{"formula": "pre-reaction complex of the gas-phase oxidative addition RhH(CO)3 + N2H4 → RhH(NH2)2(CO)3", "case": "multiplicity = 1", "xc": "PW6B95-D3(BJ)//ωB97X-D3(BJ)", "remark": "not checked against measurements", "ΔH_298 with respect to the isolated reactants [kJ/mol]": -37.3}
{"formula": "prereaction complex for gas-phase formation of Al(CH3O)2Cl and HCl from Al(CH3O)Cl2 and CH3OH by protonolysis", "case": "multiplicity = 1", "xc": "r2SCAN-D4//ωB97X-D3(BJ)", "remark": "not checked against measurements", "ΔH_298 with respect to the isolated reactants [kJ/mol]": -121.5}
{"formula": "the product complex of the gas-phase protolysis WBr5 + HN(CH3)2 → W(N(CH3)2)Br4 + HBr", "case": "doublet", "xc": "PBE0-D3(BJ)//ωB97X-D3(BJ)", "remark": "not checked against measurements; strong spin-orbit coupling is left out", "ΔH_298 with respect to the isolated reactants [kJ/mol]": -27.2}
{"formula": "intermediate of the gas-phase silylation Ti(N(CH3)2)4 + SiH2Cl2 → Ti(N(CH3)2)3(SiHCl2) + HN(CH3)2", "case": "singlet electronic state, Ti still bonded to N and H newly bonded to N, no other reacting bonds present", "xc": "ωB97M-V//ωB97X-D3(BJ)", "remark": "not checked against measurements", "ΔH_298 with respect to the isolated reactants [kJ/mol]": 63.0}
{"formula": "gas-phase TaH2(CH3)Cl2 + SiH4 ligand-exchange product complex before dissociation into TaH3Cl2 and SiH3CH3", "case": "multiplicity = 1", "xc": "r2SCAN-D4//ωB97X-D3(BJ)", "remark": "not checked against measurements", "ΔH_298 with respect to the isolated reactants [kJ/mol]": -28.1}
{"formula": "prereaction complex for gas-phase formation of Ga(OOH)F2 and HF from GaF3 and H2O2 by protonolysis", "case": "multiplicity = 1", "xc": "r2SCAN-D4//ωB97X-D3(BJ)", "remark": "not checked against measurements", "ΔH_298 with respect to the isolated reactants [kJ/mol]": -107.1}
{"formula": "pre-reactive complex for the silylation reaction ScBr3 + SiHCl3 → Sc(SiCl3)Br2 + HBr in the gas phase", "case": "multiplicity = 1", "xc": "PBE0-D3(BJ)//ωB97X-D3(BJ)", "remark": "not checked against measurements", "ΔH_298 with respect to the isolated reactants [kJ/mol]": -60.9}
{"formula": "post-reaction complex of the gas-phase protolysis Ta(N(CH3)2)5 + HCOOH → Ta(N(CH3)2)4(HCOO) + HN(CH3)2", "case": "multiplicity = 1", "xc": "PW6B95-D3(BJ)//ωB97X-D3(BJ)", "remark": "not checked against measurements", "ΔH_298 with respect to the isolated reactants [kJ/mol]": -139.4}
{"formula": "product-complex minimum on the gas-phase potential energy surface for the protolysis Pt(NH2)F5 + NH3 → Pt(NH2)2F4 + HF", "case": "multiplicity = 3", "xc": "ωB97M-V//ωB97X-D3(BJ)", "remark": "not checked against measurements; strong spin-orbit coupling is left out", "ΔH_298 with respect to the isolated reactants [kJ/mol]": -191.3}
{"formula": "product complex of the gas-phase silylation ScCp2Cl + SiH4 → Sc(SiH3)CpCl + CpH", "case": "multiplicity = 1", "xc": "PBE0-D3(BJ)//ωB97X-D3(BJ)", "remark": "not checked against measurements", "ΔH_298 with respect to the isolated reactants [kJ/mol]": 111.7}
{"formula": "pre-reactive complex for gas-phase ligand exchange between MoI4 and SiH(CH3)3 to form MoHI3 and SiI(CH3)3", "case": "multiplicity = 3", "xc": "PBE0-D3(BJ)//ωB97X-D3(BJ)", "remark": "not checked against measurements", "ΔH_298 with respect to the isolated reactants [kJ/mol]": -46.4}
{"formula": "reactant complex of the gas-phase oxidative addition Ru(dmbd)(CO)2 + HBr → RuH(dmbd)Br(CO)2", "case": "singlet; dmbd: 2,3-dimethylbutadiene", "xc": "r2SCAN-D4//ωB97X-D3(BJ)", "remark": "not checked against measurements", "ΔH_298 with respect to the isolated reactants [kJ/mol]": -48.2}
{"formula": "prereaction complex for gas-phase formation of V(CH3O)Cl3 and HCl from VCl4 and CH3OH by protonolysis", "case": "spin doublet", "xc": "ωB97M-V//ωB97X-D3(BJ)", "remark": "not checked against measurements", "ΔH_298 with respect to the isolated reactants [kJ/mol]": -47.7}
{"formula": "product complex of the gas-phase protolysis Mo(N(CH3)2)4 + (CH3)2NNH2 → Mo(CH3N(CH3)NH)(N(CH3)2)3 + HN(CH3)2", "case": "multiplicity = 1", "xc": "PBE0-D3(BJ)//ωB97X-D3(BJ)", "remark": "not checked against measurements", "ΔH_298 with respect to the isolated reactants [kJ/mol]": -45.6}
{"formula": "the reactant complex of the gas-phase protolysis InF3 + CH3CH(CH3)OH → In(CH3CH(CH3)O)F2 + HF", "case": "singlet", "xc": "PBE0-D3(BJ)//ωB97X-D3(BJ)", "remark": "not checked against measurements", "ΔH_298 with respect to the isolated reactants [kJ/mol]": -117.7}
{"formula": "the reactant complex of the gas-phase ligand exchange In(C2H5)2(CH3) + Zn(C2H5)2 → In(C2H5)3 + Zn(C2H5)(CH3)", "case": "singlet", "xc": "r2SCAN-D4//ωB97X-D3(BJ)", "remark": "not checked against measurements", "ΔH_298 with respect to the isolated reactants [kJ/mol]": -34.2}
{"formula": "reactant complex of the gas-phase ligand exchange NbBr5 + Al(N(CH3)2)3 → Nb(N(CH3)2)Br4 + Al(N(CH3)2)2Br", "case": "multiplicity = 1", "xc": "PBE0-D3(BJ)//ωB97X-D3(BJ)", "remark": "not checked against measurements", "ΔH_298 with respect to the isolated reactants [kJ/mol]": -49.5}
{"formula": "the product complex of the gas-phase ligand exchange Hf(CH3O)2(CH3)2 + Al(CH3)3 → Hf(CH3O)(CH3)3 + Al(CH3O)(CH3)2", "case": "singlet", "xc": "r2SCAN-D4//ωB97X-D3(BJ)", "remark": "not checked against measurements", "ΔH_298 with respect to the isolated reactants [kJ/mol]": -133.6}
{"formula": "prereaction complex for gas-phase formation of BCl(OH)2 and HCl from BCl2OH and H2O by protonolysis", "case": "multiplicity = 1", "xc": "r2SCAN-D4//ωB97X-D3(BJ)", "remark": "not checked against measurements", "ΔH_298 with respect to the isolated reactants [kJ/mol]": -33.6}
{"formula": "post-reaction complex of the gas-phase protolysis Ti(N(CH3)2)4 + H2O2 → Ti(N(CH3)2)3(OOH) + HN(CH3)2", "case": "multiplicity = 1", "xc": "ωB97M-V//ωB97X-D3(BJ)", "remark": "not checked against measurements", "ΔH_298 with respect to the isolated reactants [kJ/mol]": -130.0}
{"formula": "prereaction complex for gas-phase formation of ScF3 and HCl from ScClF2 and HF by protonolysis", "case": "multiplicity = 1", "xc": "ωB97M-V//ωB97X-D3(BJ)", "remark": "not checked against measurements", "ΔH_298 with respect to the isolated reactants [kJ/mol]": -77.9}
{"formula": "prereaction complex for gas-phase formation of Sn(OH)4 and HCl from Sn(OH)3Cl and H2O by protonolysis", "case": "multiplicity = 1", "xc": "PBE0-D3(BJ)//ωB97X-D3(BJ)", "remark": "not checked against measurements", "ΔH_298 with respect to the isolated reactants [kJ/mol]": -48.1}
{"formula": "prereaction complex for gas-phase formation of Sc(CH3O)2Br and HBr from Sc(CH3O)Br2 and CH3OH by protonolysis", "case": "multiplicity = 1", "xc": "PW6B95-D3(BJ)//ωB97X-D3(BJ)", "remark": "not checked against measurements", "ΔH_298 with respect to the isolated reactants [kJ/mol]": -119.5}
{"formula": "prereaction complex for gas-phase formation of AlBrF2 and HF from AlF3 and HBr by protonolysis", "case": "multiplicity = 1", "xc": "PBE0-D3(BJ)//ωB97X-D3(BJ)", "remark": "not checked against measurements", "ΔH_298 with respect to the isolated reactants [kJ/mol]": -47.2}